dissociation of adsorbed CH3CH(CH3)OH into adsorbed CH3C(CH3)OH and H on Ru(0001) with 1.9 preadsorbed Cp ligands per nm², in-plane cell area 1.59 nm²; harmonic transition-state theory on optB88-vdW//rev-vdW-DF2 (remark: the same calculation in rev-vdW-DF2 missed its lab check on clean surfaces' barriers; any barrier to entering the layer is left out; may be too fast, as any rise to the separated fragments isn't counted); log10 of the reactive sticking probability at 300 °C, assuming no blocking by the layer -5.7
dissociation of adsorbed Si2Cl6 into SiCl2SiCl3* and Cl* on Si-terminated NiSi2(111) bearing 5.2 CH2CHCH2 per nm², in-plane cell area 1.15 nm²; harmonic transition-state theory on r²SCAN+rVV10//rev-vdW-DF2 (remark: the same calculation in rev-vdW-DF2 missed its lab check on clean surfaces' barriers; the layer has a lower arrangement that the search missed; the surface itself rearranges; the search may have missed a lower arrangement of the layer; the barrier may be too low, as DFT didn't follow the whole path; may be too fast, as any rise to the separated fragments isn't counted); log10 of the reactive sticking probability at 300 °C, assuming no blocking by the layer -20.1
reaction Co(iPr-dad)2* → Co(CH3CH(CH3)NCHCNCH(CH3)CH3)(iPr-dad)* + H* on Co/Si-terminated CoSi(100) precovered with 5.1 Cl per nm², 1.56 nm² cell, iPr-dad: 1,4-diisopropyl-1,4-diazabutadiene; harmonic transition-state theory on rev-vdW-DF2 (remark: this method missed its lab check on clean surfaces' barriers; the barrier may be far too high, as the path may not begin at the reactant's lowest pose; any barrier to entering the layer is left out; may be too fast, as any rise to the separated fragments isn't counted); log10 of the reactive sticking probability at 300 °C, assuming no blocking by the layer -0.1
reaction Ni(tmeda)Cl2* → Ni(CH3N(CH2)CH2CH2N(CH3)CH3)Cl2* + H* on Al/Ni-terminated NiAl(110) precovered with 5.5 C2H5 per nm², 1.64 nm² cell, tmeda: tetramethylethylenediamine; harmonic transition-state theory on RPBE//rev-vdW-DF2 (remark: the layer has a lower arrangement that the search missed; the search may have missed a lower arrangement of the layer; the barrier may be too low, as DFT didn't follow the whole path; may be too fast, as any rise to the separated fragments isn't counted; may be bound too weakly, as this method favours another spin); log10 of the reactive sticking probability at 300 °C, assuming no blocking by the layer -32.6
H loss from adsorbed SiHCl3 to give SiCl3* and H* on Ni/Si-terminated NiSi(111) with 7.8 atoms/nm² of predeposited Ni, in-plane cell area 1.16 nm²; harmonic transition-state theory on r²SCAN+rVV10//rev-vdW-DF2 (remark: the same calculation in rev-vdW-DF2 missed its lab check on clean surfaces' barriers; no saddle, as the path falls straight to the products; may be too fast, as any rise to the separated fragments isn't counted); common logarithm of the reaction probability per molecule striking the surface from the gas at 300 °C 0.0
elementary step SiH2Cl2* → SiHCl2* + H* on the Si termination of TaSi2(10-12) at 17.7 nm⁻² Ta precoverage, in-plane cell area 1.53 nm²; harmonic transition-state theory on r²SCAN+rVV10//rev-vdW-DF2 (remark: the same calculation in rev-vdW-DF2 missed its lab check on clean surfaces' barriers; the layer has a lower arrangement that the search missed; the barrier may be far too high, as the path may not begin at the reactant's lowest pose; the saddle is mainly another motion than the bond's breaking; further bonds break past the saddle); common logarithm of the reaction probability per molecule striking the surface from the gas at 300 °C 0.0
dissociation of adsorbed HCHO into adsorbed HCO and H on CH2CHCH2-precovered Mo(110) (2.7 CH2CHCH2 per nm²), in-plane cell area 1.12 nm²; harmonic transition-state theory on RPBE//rev-vdW-DF2 (remark: any barrier to entering the layer is left out); log10 of the reactive sticking probability at 300 °C, assuming no blocking by the layer 0.0
reaction Al(C2H5)3* → Al(C2H5)2* + C2H5* on Al-terminated γ-TiAl(110) precovered with 17.5 F per nm², in-plane cell area 1.37 nm²; harmonic transition-state theory on optB88-vdW//rev-vdW-DF2 (remark: the same calculation in rev-vdW-DF2 missed its lab check on clean surfaces' barriers; the layer has a lower arrangement that the search missed; the barrier may be too high, as the path starts above the reactants' lowest state; the surface itself rearranges; the search may have missed a lower arrangement of the layer; may include a further rebuilding of the surface; any barrier to entering the layer is left out; may be too fast, as any rise to the separated fragments isn't counted); log10 of the reactive sticking probability at 300 °C, assuming no blocking by the layer -2.1
reaction Ru(acac)3* → Ru(CH3C(O)CC(CH3)O)(acac)2* + H* on Al-terminated RuAl(100) precovered with 2.5 CH3 per nm², 1.61 nm² cell, acac: acetylacetonate; harmonic transition-state theory on optB88-vdW//rev-vdW-DF2 (remark: the same calculation in rev-vdW-DF2 missed its lab check on clean surfaces' barriers; any barrier to entering the layer is left out; may be too fast, as any rise to the separated fragments isn't counted); log10 of the reactive sticking probability at 300 °C, assuming no blocking by the layer 0.0
surface reaction SiH2I2* → SiHI2* + H* over IrSi(011), Si-terminated, axes b < a < c, with a preadsorbed F density of 5.1 per nm², in-plane cell area 1.57 nm²; harmonic transition-state theory on RPBE//rev-vdW-DF2 (remark: any barrier to entering the layer is left out; the saddle is mainly another motion than the bond's breaking); log10 of the reactive sticking probability at 300 °C, assuming no blocking by the layer -10.3
reaction Si3H8* → SiH3SiH2* + SiH3* on Si-terminated tetragonal MoSi2(112) precovered with 4.0 N(CH3)2 per nm², in-plane cell area 1.24 nm²; harmonic transition-state theory on RPBE//rev-vdW-DF2 (remark: only an estimate, as no saddle converged); log10 of the reactive sticking probability at 300 °C, assuming no blocking by the layer -30.4
elementary step SiH4* → SiH3* + H* on the Si termination of NbSi2(10-12) at 16.9 nm⁻² Nb precoverage, in-plane cell area 1.53 nm²; harmonic transition-state theory on RPBE//rev-vdW-DF2 (remark: the surface itself rearranges; counts from the reactant's rearranged layer; the layer is metastable); common logarithm of the reaction probability per molecule striking the surface from the gas at 300 °C 0.0
SiCl4* → SiCl3* + Cl* on the Si-terminated C54 TiSi2(111) surface with 10.3 Cl/nm² preadsorbed, in-plane cell area 1.36 nm²; harmonic transition-state theory on optB88-vdW//rev-vdW-DF2 (remark: the same calculation in rev-vdW-DF2 missed its lab check on clean surfaces' barriers; the layer has a lower arrangement that the search missed; the barrier may be too high, as the path starts above the reactants' lowest state; the surface itself rearranges; counts from the reactant's rearranged layer; the top may be too high, as its layer is in a higher form than the reactant's; may include a further rebuilding of the surface; the barrier may be too low, as DFT didn't follow the whole path; may be too fast, as any rise to the separated fragments isn't counted); log10 of the reactive sticking probability at 300 °C, assuming no blocking by the layer -17.1
the reaction Sc(MeCp)3* → Sc(cyclo[C(CH2)CHCHCHCH])(MeCp)2* + H* on Al/Sc-terminated Al3Sc(111) precovered with 3.4 C2H5 per nm², 2.03 nm² cell; harmonic transition-state theory on RPBE//rev-vdW-DF2 (remark: the surface itself rearranges; the layer rearranges into a higher form than its reference, and a lower one may exist; any barrier to entering the layer is left out; may be too fast, as any rise to the separated fragments isn't counted); log10 of the reactive sticking probability at 300 °C, assuming no blocking by the layer -31.3
reaction CoCp(CO)2* → Co(cyclo[CCHCHCHCH])(CO)2* + H* on Si-terminated CoSi2(111) precovered with 2.7 N(CH3)2 per nm², in-plane cell area 1.49 nm²; harmonic transition-state theory on RPBE//rev-vdW-DF2 (remark: may be too fast, as any rise to the separated fragments isn't counted); log10 of the reactive sticking probability at 300 °C, assuming no blocking by the layer -22.6
IrF6* → IrF5* + F* on H-precovered Al/Ir-terminated IrAl(110) (7.8 H/nm²), in-plane cell area 1.02 nm²; harmonic transition-state theory on rev-vdW-DF2 (remark: this method missed its lab check on clean surfaces' barriers; the layer rearranges into a higher form than its reference, and a lower one may exist; may be too fast, as any rise to the separated fragments isn't counted); log10 of the reactive sticking probability at 300 °C, assuming no blocking by the layer 0.0
the reaction Si2Cl6* → 2 SiCl3* on Si-terminated Mo3Si(110) precovered with 8.9 Si per nm², 1.35 nm² cell; harmonic transition-state theory on RPBE//rev-vdW-DF2 (remark: the path may rise further; only an estimate, as no saddle converged; may be too fast, as any rise to the separated fragments isn't counted); common logarithm of the reaction probability per molecule striking the surface from the gas at 300 °C -17.9
reaction Pt(CH3)3(Cp)* → Pt(CH2)(CH3)2(Cp)* + H* on Si-terminated PtSi(011) (axes b < a < c) precovered with 17.7 Pt per nm², in-plane cell area 1.58 nm²; harmonic transition-state theory on r²SCAN+rVV10//rev-vdW-DF2 (remark: the same calculation in rev-vdW-DF2 missed its lab check on clean surfaces' barriers; the barrier may be far too high, as the path may not begin at the reactant's lowest pose; may be too fast, as any rise to the separated fragments isn't counted); common logarithm of the reaction probability per molecule striking the surface from the gas at 300 °C 0.0
dissociation of adsorbed BH3 into adsorbed BH2 and H on F-precovered Rh(111) (11.9 F atoms per nm²), in-plane cell area 1.01 nm²; harmonic transition-state theory on RPBE//rev-vdW-DF2 (remark: any barrier to entering the layer is left out); log10 of the reactive sticking probability at 300 °C, assuming no blocking by the layer -5.3
reaction Ni(CH2CHCH2)(Cp)* → Ni(Cp)* + CH2CHCH2* on Ni-terminated δ-Ni2Si(100) (axes b < a < c) precovered with 2.9 N(CH3)2 per nm², in-plane cell area 1.05 nm²; harmonic transition-state theory on optB88-vdW//rev-vdW-DF2 (remark: the same calculation in rev-vdW-DF2 missed its lab check on clean surfaces' barriers; the surface itself rearranges; the layer rearranges into a higher form than its reference, and a lower one may exist; may be too fast, as any rise to the separated fragments isn't counted); log10 of the reactive sticking probability at 300 °C, assuming no blocking by the layer -0.7
reaction HCOOH* → HCO* + OH* on Ir(111) precovered with 1.9 acac per nm², 1.61 nm² cell, acac: acetylacetonate; harmonic transition-state theory on rev-vdW-DF2 (remark: this method missed its lab check on clean surfaces' barriers; any barrier to entering the layer is left out); log10 of the reactive sticking probability at 300 °C, assuming no blocking by the layer -1.1
elementary step Ti(CH3)Cl3* → Ti(CH2)Cl3* + H* on the H-precovered (17.1 per nm²) Al-terminated Al3Ti(110) surface, in-plane cell area 1.4 nm²; harmonic transition-state theory on optB88-vdW//rev-vdW-DF2 (remark: the same calculation in rev-vdW-DF2 missed its lab check on clean surfaces' barriers; the search may have missed a lower arrangement of the layer; a lower path may have been missed; any barrier to entering the layer is left out; may be too fast, as any rise to the separated fragments isn't counted); log10 of the reactive sticking probability at 300 °C, assuming no blocking by the layer -4.8